Computed values

At the DFT-PBE level, monoclinic HfZrGe2O8 (No. 6) shows an avg. NN distance at the Ge site (5 neighbors) of 1.864 Å.